Calculated properties

Calculations on a bilayer of GaSe-type Ga2SSe (S-Ga-Ga-Se from the bottom) on SnS2 with its upper layer shifted 5/6 of the cell's long diagonal from AbC CbbC stacking (stacking written bottom first, anion sites capitalized, strained to a common cell, AbC AccA stacking sits at 1/3) with r2SCAN+rVV10 (remark: not checked against measurements) yield an energy relative to AbC AccA stacking of 45.26 meV per unit cell, an interlayer gap Δz between the interfacial atomic planes of 3.515 Å and a potential step ΔV (upper minus lower vacuum) of 234.1 mV.
Calculations on a bilayer of GaSe-type Ga2SSe (S-Ga-Ga-Se from the bottom) on ZrS2 midway between AbC AccA and AbC BaaB stacking (site order bottom to top, uppercase = anion, coherently strained layers) with HSE06-D3(BJ) on r2SCAN+rVV10 geometries (remark: not checked against measurements; sensitive to the layer spacing, which this method didn't relax) yield an energy relative to AbC AccA stacking of 24.74 meV per unit cell.